Simulation summary

With r²SCAN ΔSCF on r²SCAN+rVV10 geometries, we obtain for a Nb atom (bonded to 5 F, and to O of the surface) of intact adsorbed NbF5 on low-cristobalite SiO2 (101) facet terminated by single silanols at 4.9/nm² (surface concentration Γ = 0.61 nm⁻²) (remark: not checked against measurements; less sure for a transition metal in a compound) an initial-state contribution to the Nb 3d5/2 core-level shift relative to Nb bonded to 5 F in gas-phase NbF5 of -0.27 eV.